Computed values

Formula	Symmetry	Case	Theory	Remark	Result
monoclinic UB2O6	#15	sheet, number of layers: 1	r²SCAN+D4	-	ionisation energy 8.24 eV
monoclinic ordered GaTe0.25S0.75	#8	-	HISS+SOC	-	calculated direct gap Eg,dir 2.332 eV
tetragonal Au2Pd2V	#139	neutral vanadium antisite on the Au site, 25-atom supercell	r²SCAN+D3(BJ)	-	N(E) within ~0.4 eV of EF 0.678 states/eV per atom; spin polarization ratio near the Fermi energy 25.53 %; total spin magnetic moment of the cell 12.58 Bohr magnetons; maximum spin magnetic moment on a single atom 2.367 Bohr magnetons
HfTi3Nb2N6	P4/mmm	Na substituting for Hf, 1 in 4	r²SCAN+SOC	-	N(E) within ~0.4 eV of EF 0.383 states/eV per atom
trigonal SnGe4Si	#156	As atom occupying a Ge lattice site (next to 1 Si and 3 Sn), 1 out of 16	r2SCAN	-	calculated electronic gap between occupied and empty levels 0.000 eV
tetragonal AgAu2	#139	-	r2SCAN	doubtful	N(E) within ~0.4 eV of EF 0.272 states/eV per atom
rhombohedral La8As3P3N	#166	Se atom occupying a P lattice site, 1 out of 6	r2SCAN	-	substitution energy E_sub -1.05 eV
rhombohedral TlLi2AsI6	#148	-	HSE06	-	cell volume per atom 38.4 A^3/atom
Nb4AlC2P	P-6m2	-	LDA	-	N(E) within ~0.2 eV of EF 0.387 states/eV per atom
zinc-blende CdS	#216	Te atom occupying a Cd lattice site, 1 out of 16	r2SCAN	-	substitution energy E_sub 3.14 eV
ZrIrP	P31m	Ni substituting for Ir, 1 in 9	PBEsol	-	N(E) within ~0.4 eV of EF 0.514 states/eV per atom
tetragonal Mo4Nb4O19N	#107	-	LDA	-	N(E) within ~0.4 eV of EF 0.269 states/eV per atom
MgAgInSeS2	Cm	-	r2SCAN	-	average electron effective mass 0.18 m_e
Gd2CCl	R-3m	(11-20) surface, 5.5 Å film	HSE06	-	N(E) within ~0.2 eV of EF 0.167 states/eV per atom; spin polarization ratio near the Fermi energy 99.96 %; maximum spin magnetic moment on a single atom 7.126 Bohr magnetons
trigonal Pd2HfP2(11-20)	#164	t_film = 3.9 Å	PET-MAD-S 1.6 (machine-learned potential)	-	γ_surf 1.18 J/m^2
monoclinic Si2CGe(0 1 0)	#12	t_film = 3.5 Å	r2SCAN	doubtful: it includes the strain energy of another functional's geometry	γ_surf 0.67 J/m^2